{"compound": "tetragonal SrNiRhAs2", "space_group": "P4/nmm, tetragonal", "method": "r²SCAN", "absorption cross section per unit volume of a small sphere in water from 400 to 700 nm [μm²/μm³]": 23, "absorption cross section per unit volume of a small sphere in water from 700 to 1350 nm [μm²/μm³]": 6.4}